We ran AM05+SOC on NiRhCoAl in Pmmm (remark: doubtful: it includes the strain energy of another functional's geometry) and found that its AlCo$_2$Ni–AlRh$_2$Ni mixing energy (P4/mmm endmembers as reference) is 43.60 meV per atom.